Calculated properties

We ran PBE+D3(BJ)+U on CaCu2O2 (I41/amd) (+1.6% uniaxial strain along [110], other dimensions held) and found that its calculated energy band gap is 2.15 eV.
We ran PET-MAD-S 1.6 (machine-learned potential) on hexagonal Na-Ga-Al compound NaGa$_3$Al (P6/mmm) and found that its lowest optical phonon frequency at Γ (imaginary shown as negative) is 60.13 cm^-1.
When B2 YZn (Pm$\bar{3}$m) is calculated with WC, the Fermi velocity averaged over the Fermi surface is 2.927 10⁵ m/s.
We ran PBE+rVV10L on RhCo2 (P-3m1) (+2% biaxial strain in the (0001) plane) and found that its magnetization M is 1.15 μ_B/atom.
We ran GGA-PBEsol on monoclinic molybdenum chromium silicide MoCrSi$_2$ (P2$_1$) (-2.4% biaxial strain in the (001) plane) and found that its DOS near E$_F$ (about ±0.2 eV) is 0.887 states/eV per atom, its elastic strain energy is 20.53 meV atom⁻¹ and its ⟨σ$_∥$⟩ (tension positive) is -10.79 GPa.
When orthorhombic ruthenium germanide RuGe$_2$ (Cmce) is calculated with MACE-MPA-0 (machine-learned potential), the polycrystalline shear modulus in the Voigt-Reuss-Hill approximation is 35.51 GPa, the VRH Young's modulus is 98.04 GPa, the polycrystalline Poisson's ratio ν (Hill average) is 0.380, the polycrystalline longitudinal sound velocity is 4.740 km/s, the transverse sound velocity v$_t$ of the polycrystalline aggregate is 2.083 km/s and the Debye temperature from elastic constants is 274.1 K.
When cubic Al (Fm$\bar{3}$m) (+2% biaxial strain in the (001) plane, other dimensions held) is calculated with GGA-PBE, the DOS near E$_F$ (about ±0.2 eV) is 0.395 states/eV per atom, the Fermi velocity averaged over the Fermi surface is 15.17 10⁵ m/s and the ⟨σ$_∥$⟩ (tension positive) is 3.374 GPa.
When orthorhombic magnesium platinum vanadium oxide MgPtVO$_4$ (Imma) is calculated with r²SCAN, the magnetization M is 0.29 μ_B/atom.
When monoclinic ordered SrGa$_{1.5}$Al$_{2.5}$ (P2) (-3.6% uniaxial strain along [001], other dimensions held) is calculated with optB88-vdW, the calculated energy band gap is 0.00 eV.
We ran GGA-PBE on ReMoO5 (Cc) (+2% biaxial strain in the (100) plane) and found that its a is 12.62 angstrom, its unit-cell parameter b is 4.964 angstrom, its cell parameter along the c axis is 5.567 angstrom, its ρ is 7.048 g/cc, its nearest-neighbor distance averaged over all atoms is 1.903 angstrom and its shortest Re–neighbor distance in the first coordination shell is 1.867 angstrom.
When trigonal ordered SnS$_{1.75}$Se$_{0.25}$ (P3m1) (+3% uniaxial strain along [0001]) is calculated with PET-OMat-S+D3(BJ) (machine-learned potential), the elastic strain energy is 1.466 meV atom⁻¹ and the stress along the uniaxial loading direction (positive for tension) is 0.670 GPa.
When monoclinic ordered Mg$_{0.75}$Hg$_{0.25}$O (P2/m) is calculated with r²SCAN, the polycrystalline shear modulus in the Voigt-Reuss-Hill approximation is 66.99 GPa, the VRH Young's modulus is 175.3 GPa, the polycrystalline Poisson's ratio ν (Hill average) is 0.308, the polycrystalline longitudinal sound velocity is 6.095 km/s and the transverse sound velocity v$_t$ of the polycrystalline aggregate is 3.210 km/s.
When MgS (P63mc) is calculated with HSE06@PBE, the calculated energy band gap is 4.64 eV.
As measured, Pt (Fm-3m) has a shear modulus of 64 GPa (approximate, sample dependent), a Young's modulus of 170 GPa (fcc), a C11 of 347 GPa (cubic, single crystal, 298 K), a C12 of 250.7 GPa (cubic, single crystal), a C44 of 76.5 GPa (fcc) and a Poisson's ratio of 0.39. We ran SevenNet-l3i5 (machine-learned potential) on cubic Pt (Fm$\bar{3}$m) and found that its polycrystalline shear modulus in the Voigt-Reuss-Hill approximation is 56.77 GPa, its VRH Young's modulus is 158.2 GPa, its elastic tensor component C$_{11}$ is 295.2 GPa, its elastic tensor component C$_{12}$ is 224.1 GPa, its elastic tensor component C$_{44}$ is 77.66 GPa and its polycrystalline Poisson's ratio ν (Hill average) is 0.394.
When Re2S3Te (P3m1) is calculated with GGA-PBEsol, the magnetization M is 0.00 μ_B/atom.
We ran GGA-PBEsol on AuAg (Pm) and found that its volume per atom is 16.8 Å³/atom.